First-principles data

Compound  Space group  Functional  Mean bond length at the Cu site for 14-fold coordination [Å]
orthorhombic Zr₁₂Mn₂CuAu  #65  DFT (r2SCAN)  3.109